Simulation summary

[GW (G0W0 from r²SCAN)] Pb2ZnS2Se (space group Cmc21), (001) biaxial strain, ε∥ = -1.5%, ε⊥ = 0: calculated energy band gap = 1.4 eV
[HSE] NaBaAgTiS4 (space group I-4): calculated energy band gap = 2.1 eV